Calculated properties

- Ta2SnS4Se2, two-dimensional (2D) nanosheet: PBEsol work function 5.33 eV
- ReSeTe, two-dimensional (2D) nanosheet: PBE (remark: doubtful) work function 4.13 eV
- WTaS4, two-dimensional (2D) nanosheet: PBE work function 5.84 eV
- Co2AsI, sheet, on the lattice of Fe2AsI: rSCAN (remark: doubtful) work function 4.80 eV